Calculated properties

crystal & symmetry & system & functional & remark & f-projected spin magnetization within the atom's PAW sphere [electrons] \\
\hline
α-Al2O3 & R-3c & Zr on Al's site next to interstitial H, charge +1, spin 1/2, about C1 symmetry, nucleus: Zr with 1 H at 1.93 Å and 6 O at 1.99 to 2.14 Å, part of the defect, 1.93 Å from the atom with the most spin & HSE06 & this charge is never the stable one & 0.003 \\
HfZrO₄ & No. 7 & silicon-carbon pair (Si_Hf–C_O), polar orthorhombic phase, Hf and Zr in alternate (001) planes, charge -1, spin 1/2, on the O site with 2 Hf and 2 Zr at a mean 2.19 Å, about C1 symmetry, nucleus: Zr with 6 O at 2.04 to 2.28 Å and 1 C at 2.33 Å, 2.33 Å from the atom with the most spin & HSE06 & this charge is never the stable one & 0.001 \\
monoclinic ZrO2 & P21/c & F on O's site next to N on O's site, charge +1, spin 1/2, on the O site with 3 Zr at a mean 2.09 Å and the O site with 3 Zr at a mean 2.09 Å, about C1 symmetry, nucleus: Zr with 5 O at 2.04 to 2.23 Å, 1 F at 2.20 Å and 1 N at 2.20 Å, 2.2 Å from the atom with the most spin & HSE06 & this charge is never the stable one & 0.001 \\